First-principles data

formula, space group, method, remark, calculated band gap [eV]
CuTiTe2, P21/m, r²SCAN, -, 0.0
Li3BiMnO6, C2, HSE, -, 3.6
CsBaPuCl6, P-31c, HSE, -, 3.7
KLiAgPS4, I-4, HSE, -, 3.0
Rb3Pb2CoF9, P-3m1, HSE, -, 4.8
CsOH, P21/m, HSE, -, 5.1
C18H10F2N2O, P-1, HSE, -, 3.8
Cs6Po2Se, Immm, HSE, -, 2.3
CaZn2AlSi, Imm2, r²SCAN, -, 0.0
CsNdS2, P63/mmc, HSE, 4f levels left out, 3.1
ZrFeCo2, R-3m, HSE, -, 0.0
KHfO(AsO4), C2/c, HSE, -, 5.0